asymmetric coincidence-site-lattice GB in bcc Mo, Σ = 75, 52.2°, (3 4̄ 0)/(2 1̄1 10), with F interstitial, site no. 92 of 129 in order of increasing energy from a machine-learning potential, 0.67 solutes per nm² by RPBE (remark: not checked against measurements) => segregation energy from its most stable site in bulk Mo (negative if bound) -0.69 eV